The (10-17) surface of ZrTa2Be2C4 in R-3m (slab: large) was studied in learned potential, on a structure that it relaxed and DFT didn't, where its adsorption energy of CO by a learned potential, on a structure that it relaxed and DFT didn't equals -0.66 eV.